Simulation summary

[HSE06] intermetallic Sr₅CaZn₆ (C2/m, no. 12), Hf incorporated on the Sr sublattice (Hf_Sr) (site 3 of 3), 1 in 15: density of states within about 0.4 eV of the Fermi level = 0.630 states/eV per atom
[r2SCAN] strontium lanthanum nickel oxide SrLaNiO₄ (I4mm, no. 107), Si incorporated on the Ni sublattice (Si_Ni), 1 in 5: density of states within about 0.4 eV of the Fermi level = 0.092 states/eV per atom, spin polarisation near the Fermi level = 95.06 %, net spin moment of the cell = 5 μB, largest spin moment on one atom = 1.168 μB